Simulation summary

Q: What does rev-vdW-DF2 give for BN(C(CH$_{3}$)(NCH$_{3}$))(CH$_{3}$)/Co(0001)?
A: The shortest B-Co distance (adsorbate B, surface Co) is 1.92 Å, the shortest N-Co distance (adsorbate N, surface Co) is 2.00 Å, the intramolecular B–N bond length of the adsorbed species is 1.45 Å, the max. N-C bond length (adsorbate) is 1.46 Å and the adsorbate C–C bond length is 1.50 Å.